First-principles data

Within PBEsol, the neutral Sb self-interstitial in LaPtSbO$_6$ in P312, trigonal (simulation box of 54 atoms) is found to have a total magnetic moment per cell of 1 μB and a largest on-site spin moment of 0.222 μB. The (001) face of barium orthogermanate in I4/mmm, tetragonal (slab thickness = 19.4 Å) was studied in rigid-ion Morse (force field), where its surface energy equals 0.64 J/m². Within r²SCAN, the (111) face of Mg$_6$In$_2$N in Fm$\bar{3}$m, cubic (slab thickness = 10.2 Å) is found to have a density of states within about 0.2 eV of the Fermi energy of 0.489 states/eV per atom. Within HSE12s, the (100) face of ZrNbGa in I4/mmm, tetragonal (slab thickness = 9.6 Å) is found to have a density of states within about 0.2 eV of the Fermi energy of 0.830 states/eV per atom.